Computed values

Formula & Space group & Case & Theory & Remark & Result \\
\hline
behoite (BeH$_{2}$O$_{2}$) & - & Au atom occupying a Be lattice site, 1 of 8 replaced & PBEsol+SOC & - & cell spin magnetic moment 0.977 μB; maximum local spin moment 0.440 μB; largest orbital moment magnitude on any atom 0.228 μB \\
Ga$_{2}$S$_{2}$Te & I4$_{1}$md & Bi atom occupying a Te lattice site, 1 of 8 replaced & DFT (PBEsol) & - & cell spin magnetic moment 1 μB; maximum local spin moment 0.330 μB \\
Zn$_{2}$SiO$_{4}$-V & - & Ag atom occupying a Zn lattice site (site 2 of 3), 1 of 8 replaced & AM05 & - & cell spin magnetic moment 1 μB; maximum local spin moment 0.425 μB \\
VZr$_{3}$HfN$_{5}$ & I4mm & neutral missing N atom (next to 4 V and 2 Zr), supercell of 50 atoms & hybrid DFT (HSE06) & not the ground state & cell spin magnetic moment 11.6 μB; maximum local spin moment 2.120 μB \\
H$_{2}$Ti$_{6}$O$_{13}$ & C2/m & neutral missing O atom (site 4 of 7), supercell of 42 atoms & r2SCAN+D3(BJ) & - & cell spin magnetic moment 2 μB; maximum local spin moment 0.520 μB \\
Rh$_{7}$Cr & Fm$\bar{3}$m & neutral missing Cr atom, supercell of 32 atoms & hybrid DFT (HSE06) & doubtful & cell spin magnetic moment 6.029 μB \\
OsKOCl$_{4}$ & - & Rb atom occupying a K lattice site in a sheet, 1 of 4 replaced & DFT (r2SCAN) & doubtful & cell spin magnetic moment 2.673 μB \\
YVO4 & I41/amd & Sc substituting for V, 1 in 6 & r2SCAN+rVV10 & - & cell spin magnetic moment 2 μB; maximum local spin moment 0.386 μB \\
Al$_{2}$InN$_{3}$ & R3 & neutral missing Al atom (site 2 of 2), supercell of 24 atoms & DFT (LDA) & - & cell spin magnetic moment 3 μB; maximum local spin moment 0.784 μB \\
NaBrF$_{2}$ & P6$_{3}$/mmc & Te atom occupying a Br lattice site, 1 of 8 replaced & DFT (LDA) & doubtful: the moment doesn't fit the electron count, so bands are partly filled on this k-mesh & cell spin magnetic moment 0.656 μB; maximum local spin moment 0.447 μB \\
rhombohedral KNbO3 & R3m & Ga substituting for Nb, 1 in 9 & DFT (PBEsol) & - & cell spin magnetic moment 1.986 μB; maximum local spin moment 0.095 μB \\
MnB$_{2}$TiO$_{6}$ & R$\bar{3}$ & neutral Li in an interstitial position, supercell of 40 atoms & DFT (r2SCAN) & - & cell spin magnetic moment 21 μB; maximum local spin moment 4.386 μB \\
antifluorite Li$_{2}$O & - & Be atom occupying a Li lattice site, 1 of 32 replaced & rSCAN & doubtful: the moment doesn't fit the electron count, so bands are partly filled on this k-mesh & cell spin magnetic moment 0.704 μB; maximum local spin moment 0.006 μB \\
HfSr$_{4}$O$_{6}$ & R$\bar{3}$c & neutral missing Hf atom, supercell of 44 atoms & DFT (PBEsol) & - & cell spin magnetic moment 4 μB; maximum local spin moment 0.382 μB \\
Ti$_{2}$ZnMnO$_{6}$ & R3 & Al atom occupying a Zn lattice site, 1 of 4 replaced & hybrid DFT (HSE06) & doubtful: the run may have ended in a false, metastable or unconverged electronic or spin state & cell spin magnetic moment 19 μB \\
MgTlF3 & Pm-3m & Zn substituting for Tl, 1 in 8 & DFT (r2SCAN) & - & cell spin magnetic moment 1 μB; maximum local spin moment 0.344 μB \\